DFT results

* the aqueous cleavage of the Zr-O bond of Zr(OH)3-OZr(OH)3 (a cluster model of ZrO2) by HF2⁻, 3 further explicit waters, etchant at 1 mol/L, a path on which the metal first binds the new group: r2SCAN-D4/SMD//B3LYP-D4 (remark: this method missed its lab check; the metal has fewer neighbors than in many solids, so may react far more easily than its film; the metal may hold too few waters; ωB97M-V's barriers on metals are below measured ones; forms with a further bridge, which can be much lower, were left out) Gibbs energy barrier at 25 °C (largest rise from the reactants or any minimum reached first) 50.5 kJ/mol, log10 of the Eyring rate per bond in s⁻¹ (25 °C, 1 mol/L of etchant) 3.9
* free pair of neutral rubidium and zirconium atoms, zero of energy at infinitely separated atoms, lowest electronic state obtained: scalar-relativistic r2SCAN (remark: not checked against measurements) interaction energy (0.7 Å apart) 732.8 eV, interaction energy (0.8 Å apart) 464.4 eV, interaction energy (0.9 Å apart) 304.2 eV, interaction energy (1 Å apart) 202.6 eV
* hexagonal La$_{2}$O$_{3}$ [P$\bar{3}$m1, trigonal], ($\mathrm{V_{La}}$–$\mathrm{F_{O}}$) defect complex, minimum-energy configuration at every charge state: HSE (remark: not checked against measurements) change in formation energy at a hydrostatic volume change of -1.5% (charge -2, Fermi level at the valence band top) 82 meV, change in formation energy at a hydrostatic volume change of +1.5% (charge -2, Fermi level at the valence band top) -108 meV, change in formation energy at -2% biaxial strain in the (001) plane (charge -2, Fermi level at the valence band top) 12 meV, change in formation energy at +2% biaxial strain in the (001) plane (charge -2, Fermi level at the valence band top) -402 meV, change in formation energy at -1% strain under uniaxial stress along [100] in the most favourable orientation (charge -2, Fermi level at the valence band top) -74 meV, change in formation energy at +1% strain under uniaxial stress along [100] in the most favourable orientation (charge -2, Fermi level at the valence band top) -62 meV
* hydroxylated m-HfO$_{2}$($\bar{1}$11) with terminal and bridging OH coverages of 2.3 and 2.3 nm⁻², O atom (in C2H6HfO2; bonded to C and Hf) of the adsorbed product of the step O-H* + O-Hf(OMe)3* → (O)2Hf(OMe)2* + MeOH (earlier: Hf(OMe)4 monomer binds at O-H and loses OMe as MeOH), coverage 0.76 × 10¹⁴ cm⁻²: PBEsol ΔSCF on r2SCAN+rVV10 geometries (remark: its lab check passed, but had no case like this; the product may have lower forms) core-level O 1s binding energy (from the vacuum level of the adsorbate-free surface, calibrated to one measured line) 536.76 eV, core-level O 1s binding-energy shift (relative to the substrate's own line) 1.41 eV
* gas-phase dissociative electron attachment e⁻ + CF3C≡CH → CF3⁻ + C2H, parent molecule: 3,3,3-trifluoropropyne: PBE0-D3(BJ)//ωB97X-D3(BJ) (remark: not checked against measurements) thermochemical threshold energy at 0 K 3.80 eV
* the aqueous equilibrium HCO3⁻ ⇌ CO3²⁻ + H⁺, ligand, in any protonation state: carbonate: r2SCAN-D4/SMD//B3LYP-D4 with no outer waters and a literature proton hydration energy (remark: the same calculation in ωB97M-V/SMD missed its lab check; the method's mean absolute error on like measurements is 3.4 log units) pKa at 25 °C 19.8
* FCC Cu (111)/C40 NbSi$_{2}$ (0001) heterostructure, from bottom to top, interface supercell of 4:1 surface cells, strain no more than 2.7%, close-packed rows 28° off those of the crystal before: r2SCAN + Landauer transport (remark: this method missed its lab check on sharp joins of pure metals; an idealized interface; it has moments that may be an artifact) specific resistance 5.00 fΩ m², mean electron reflection probability (incident from the lower Cu) 87.1 %, mean electron reflection probability (incident from the upper NbSi2) 57.3 %, Landauer conductance per area 0.1446 ×10¹⁵ S/m²
* HfZrO$_{4}$ [P2$_{1}$, monoclinic], point defect $\mathrm{Al_{i}}$, ordered phase of the alloy: r2SCAN with HSE06 band edges + a polaron self-interaction correction (remark: a lower state may be missing; a charge may not be stable; the host's gap may be too narrow; the carriers probably lie mostly on the host's atoms) transition level above valence band (+2/+1) 4.48 eV, transition level below conduction band (+2/+1) 1.23 eV
* bare Co(0001), O atom (in CO; bonded to C) of reacted Mo(CO)6 (split into C5MoO5 (on Co) and CO (on Co)), coverage 1.19 per nm²: RPBE ΔSCF on r2SCAN+rVV10 geometries (remark: its lab check passed, but had no case like this; other products may be lower) core-level O 1s binding energy (from the Fermi level, calibrated to one measured line) 530.69 eV
* MoSi$_{2}$ [I4/mmm, tetragonal], point defect $\mathrm{Cu_{Si}}$: r²SCAN Bader charge of Cu -0.18 e, magnetic moment of Cu 0.0 μB, relaxation volume 0.5 Å³, shortest Cu-Si distance 2.50 Å, shortest Cu-Mo distance 2.66 Å
* single F atom inserted into amorphous Ta$_{36}$Si$_{14}$N$_{50}$, in one cell, at the highest saddle of the easiest endless path, with nearby atoms Si 2.05, Ta 2.23, Ta 2.23, N 2.27, Ta 2.57 Å away: r²SCAN (remark: a learned potential made the glass) imaginary vibrational frequency of F in the fixed host (lowest of three modes) 107 cm⁻¹, vibrational frequency of F in the fixed host (middle of three modes) 296 cm⁻¹, vibrational frequency of F in the fixed host (highest of three modes) 421 cm⁻¹
* AuAl [P2$_{1}$/m, monoclinic], point defect $\mathrm{Al_{Au}}$, 2e Au sublattice, 1st-neighbour Al at 2.59 Å, β = 92°: r2SCAN + defect scattering theory (remark: not checked against measurements) residual resistivity in the dilute limit (averaged over directions) 7.35 μΩ cm per at.%, residual resistivity in the dilute limit (along a) 11.0 μΩ cm per at.%, residual resistivity in the dilute limit (along b) 7.18 μΩ cm per at.%, residual resistivity in the dilute limit (along c) 3.90 μΩ cm per at.%
* amorphous InGaZnO_x (In/Ga/Zn molar ratio 1/2/1), O atom (bonded to 4 In; 3.60 Å from the defect) at interstitial H (charge +1; as a hydroxyl; nearest metals Ga at 2.4 Å, Zn at 2.7 Å, In at 2.7 Å, Ga at 2.8 Å and In at 3.0 Å): LAK on r2SCAN geometries (remark: such values missed their lab check; a learned potential made the glass) quadrupole coupling C_Q of ¹⁷O 1.97 MHz
* gas-phase dissociative ionization e⁻ + SnH3(OiPr) → SnH2(OiPr)⁺ + H + 2 e⁻: CCSD(T)//ωB97X-D3(BJ) (remark: not checked against measurements) thermochemical threshold energy at 0 K 10.27 eV
* P6_3mc ZnO with a substitutional Ge_Zn concentration of 8.8×10²⁰ cm⁻³ (2.08% of Zn sites), neutral dopants on a regular lattice, r2SCAN cell of the dopant-free crystal, SOC off: LAK on r2SCAN geometries (remark: not checked against measurements) band velocity relative to the undoped band's (corrected for the array's band folding, at the Fermi surface) 0.99, spectral weight kept by the unfolded band (at the Fermi surface) 93 %, share of the band on Ge (at the Fermi surface) 2.6 %, share of the band on the replaced atom before doping (at the Fermi surface) 0.9 %
* gas-phase reaction Hf(MeCp)2(CH3)2 + Si(OH)(NH2)3 → Hf(OSi(NH2)3)(MeCp)(CH3)2 + MeCpH, second reactant: a molecular model of a silanol on nitride; surface modeled: silicon nitride; MeCpH: 1-methylcyclopentadiene: ωB97M-V//ωB97X-D3(BJ) (remark: not checked against measurements) reaction enthalpy at 298 K -4.8 kJ/mol, Gibbs energy of reaction at 100 °C and 1 bar -16.5 kJ/mol, Gibbs energy of reaction at 200 °C and 1 bar -18.4 kJ/mol, Gibbs energy of reaction at 300 °C and 1 bar -20.1 kJ/mol, Gibbs energy of reaction at 400 °C and 1 bar -21.5 kJ/mol